Simulation summary

Formula & Functional & Remark & Φ$_{Bn}$ [eV] & Φ$_{Bp}$ [eV] \\
\hline
molybdenum mononitride/silicon (001) interface & r²SCAN with HSE06 band edges & this method failed its lab check & 0.52 & 0.60 \\